Simulation summary

Q: What does hybrid DFT (HSE06) give for substitutional H on an O site (H_O) in amorphous InGaZnO4 quenched at 270 K/ps (mean over 5 sites with 1 In + 1 Ga + 2 Zn around the site) (remark: a learned potential made the glass; not checked against measurements; the RPA puts such levels lower in energy; leaves out sites that trap nothing; some of its traps are shallow in r2SCAN, and may ionise in a larger cell)?
A: The (1+/1-) level's depth below the conduction band minimum is -0.54 eV.